{"formula": "Ag₅Hf", "sg": "No. 12", "xc": "DFT-r2SCAN", "reflectance (450 nm) [%]": 44, "reflectance (550 nm) [%]": 44, "reflectance (633 nm) [%]": 50, "reflectance (650 nm) [%]": 52}